DFT results

Formula; Case; Theory; Ga-O distance (bond to the leaving group) [Å]
second intermediate (Int2) in aqueous HF/H3O⁺ cleavage of the Ga-O bond in the GaF2(H2O)-OGa(OH)2(H2O) Ga2O3 cluster model; "3 further explicit waters, etchant at 1 mol/L, its parts already together, a path on which the metal first binds the new group; at this point: with the bond whole and a new group other than water on the metal"; B3LYP-D4/C-PCM; 2.403
Ga(OH)F(H2O)-OGa(OH)2(H2O) dissolved in water; prior to attack on the bond marked by the dash; B3LYP-D4/C-PCM; 1.920